Task: estimate the CHGNet 0.3.0 (machine-learned potential) result for FeSi-type PtAl ((111)-plane biaxial strain: -1.6%).
Answer: lowest zone-center optical phonon frequency (negative if imaginary) 52.30 cm^-1

Q: What does DFT (PBEsol) give for tetragonal Cr1 Ir1 Ta2 (No. 123) (biaxially strained by -3.6% in the (001) plane, cell otherwise fixed)?
A: The lowest zone-center optical phonon frequency (negative if imaginary) is 121.7 cm^-1.

Q: What does r2SCAN meta-GGA give for orthorhombic ordered Al1.5Ga0.5NAs (No. 38)?
A: The lowest zone-center optical phonon frequency (negative if imaginary) is 82.30 cm^-1.

Task: estimate the SevenNet-0 (machine-learned potential) result for trigonal Al1 N3 P1 Sb3 (No. 156) (at the lattice parameters of In3AlN3P).
Answer: lowest zone-center optical phonon frequency (negative if imaginary) -50.55 cm^-1

Task: estimate the HSE06 hybrid DFT result for gray antimony (Sb) ((11-20)-plane biaxial strain: +0.5%).
Answer: lowest zone-center optical phonon frequency (negative if imaginary) 128.5 cm^-1

Q: What does HSE06+D3(BJ) give for hexagonal Hf1 S4 V1 (No. 187)?
A: The lowest zone-center optical phonon frequency (negative if imaginary) is 32.48 cm^-1.

Q: What does MACE-MPA-0 (machine-learned potential) give for tetragonal Cu5 In1 Te1 (No. 123)?
A: The lowest zone-center optical phonon frequency (negative if imaginary) is 67.58 cm^-1.

Task: estimate the r²SCAN+D3(BJ)-ATM result for RbCa2O6At (R-3).
Answer: lowest zone-center optical phonon frequency (negative if imaginary) 64.99 cm^-1, ⟨ε_∞⟩ 3.307 and directionally averaged long-wavelength refractive index 1.819

Q: What does r²SCAN+D3(BJ) give for monoclinic As2Te3?
A: The lowest zone-center optical phonon frequency (negative if imaginary) is 38.23 cm^-1.

Task: estimate the DFT (PBEsol) result for Ag2Ni3Sn2 (R-3m).
Answer: lowest zone-center optical phonon frequency (negative if imaginary) 68.24 cm^-1, ρ_ab (phonon-limited, 300 K) 9.503 micro-ohm cm, phonon-limited electrical resistivity ρ_c at room temperature 26.25 micro-ohm cm, electron-phonon mass enhancement parameter λ 0.329 and electronic mean free path ℓ at room temperature 9.294 nm

Q: What does EAM (force field) give for Ti2Ag (I4/mmm) (-1.5% uniaxial strain along [001], other dimensions held)?
A: The lowest zone-center optical phonon frequency (negative if imaginary) is 119.2 cm^-1.

Q: What does r2SCAN meta-GGA give for Ta4FeCo (I422) (+1.5% shear strain between [110] and [001])?
A: The lowest zone-center optical phonon frequency (negative if imaginary) is 86.77 cm^-1.

Task: estimate the DFT (PBEsol) result for rhombohedral B2 Ca1 O6 Zr1 (No. 167).
Answer: lowest zone-center optical phonon frequency (negative if imaginary) 56.29 cm^-1, ⟨ε_∞⟩ 3.524, directionally averaged long-wavelength refractive index 1.877 and birefringence (n_e − n_o) -0.148

Task: estimate the DFT (PBEsol) result for wurtzite CdO (No. 186) (under uniaxial strain of +1% in the [1-100] direction).
Answer: lowest zone-center optical phonon frequency (negative if imaginary) 55.11 cm^-1

Q: What does DFT (PBEsol) give for monoclinic Na2 Rb1 Sc3 Se6 (No. 8)?
A: The lowest zone-center optical phonon frequency (negative if imaginary) is 79.97 cm^-1, the ⟨ε_∞⟩ is 7.119 and the directionally averaged long-wavelength refractive index is 2.668.

Task: estimate the DFT (PBEsol) result for tetragonal Hf2 Si1 (No. 140).
Answer: lowest zone-center optical phonon frequency (negative if imaginary) 108.9 cm^-1

Task: estimate the r2SCAN meta-GGA result for NaCaLaF6 (P3).
Answer: lowest zone-center optical phonon frequency (negative if imaginary) 93.78 cm^-1

Q: What does r2SCAN meta-GGA give for hexagonal close-packed Lu ((11-20)-plane biaxial strain: +2%)?
A: The lowest zone-center optical phonon frequency (negative if imaginary) is 64.94 cm^-1, the electron-phonon mass enhancement parameter λ is 0.687 and the electronic mean free path ℓ at room temperature is 2.124 nm.
As measured, unstrained Lu (P63/mmc) has an electron–phonon coupling constant of 0.31.

Q: What does PET-OMat-S (machine-learned potential) give for hexagonal Al3 Au1 Si2 Zr3 (No. 189)?
A: The lowest zone-center optical phonon frequency (negative if imaginary) is 78.17 cm^-1.

Task: estimate the DFT (PBEsol) result for Co4N (Pm-3m) (+1% uniaxial strain along [111]).
Answer: lowest zone-center optical phonon frequency (negative if imaginary) 105.3 cm^-1

Q: What does PET-MAD-S 1.6 (machine-learned potential) give for rhombohedral P2 Y1 Zr1 (No. 166)?
A: The lowest zone-center optical phonon frequency (negative if imaginary) is 125.2 cm^-1.

Q: What does DFT (PBEsol) give for LaLuCu2O2Se2 (P4mm) (-0.8% uniaxial strain along [100])?
A: The lowest zone-center optical phonon frequency (negative if imaginary) is 54.71 cm^-1.

Task: estimate the SevenNet-0 (machine-learned potential) result for orthorhombic ordered In0.6Al0.4P0.8Sb0.2 (No. 44) (uniaxially strained by +1.6% along [100], zero transverse strain).
Answer: lowest zone-center optical phonon frequency (negative if imaginary) 45.15 cm^-1

Q: What does DFT (PBEsol) give for Mo3Co3Al2 (R32)?
A: The lowest zone-center optical phonon frequency (negative if imaginary) is 77.10 cm^-1.

Task: estimate the PET-OMat-S (machine-learned potential) result for trigonal Ge1 Si1 Sn1 (No. 156).
Answer: lowest zone-center optical phonon frequency (negative if imaginary) 33.05 cm^-1

Task: estimate the MACE-MPA-0 (machine-learned potential) result for orthorhombic Ga1 Pd1 Pt2 (No. 69).
Answer: lowest zone-center optical phonon frequency (negative if imaginary) 45.34 cm^-1

Q: What does DFT (PBEsol) give for orthorhombic Ba4 Cu1 Pt2 Sb4 Zn1 (No. 44) (uniaxially strained by -3% along [001], zero transverse strain)?
A: The lowest zone-center optical phonon frequency (negative if imaginary) is 39.39 cm^-1.

Q: What does HSE06 hybrid DFT give for monoclinic ordered YAl0.5In0.5O3 (No. 8) ((100)-plane biaxial strain: -3%)?
A: The lowest zone-center optical phonon frequency (negative if imaginary) is 90.40 cm^-1.

Q: What does r2SCAN meta-GGA give for tetragonal Co3 V2 (No. 139)?
A: The lowest zone-center optical phonon frequency (negative if imaginary) is 107.6 cm^-1.

Task: estimate the r2SCAN meta-GGA result for rhombohedral Co1 Nb2 Ni3 (No. 166).
Answer: lowest zone-center optical phonon frequency (negative if imaginary) -25.46 cm^-1

Task: estimate the DFT (PBEsol) result for monoclinic Ga1 Na3 O8 P2 (No. 12) (at the lattice parameters of Na3InP2O8).
Answer: lowest zone-center optical phonon frequency (negative if imaginary) 76.79 cm^-1, ⟨ε_∞⟩ 2.797 and directionally averaged long-wavelength refractive index 1.672

Task: estimate the HSE06 hybrid DFT result for orthorhombic Ir2 Mo1 Zr3 (No. 65) (at the lattice parameters of Ti3MoIr2).
Answer: lowest zone-center optical phonon frequency (negative if imaginary) 120.6 cm^-1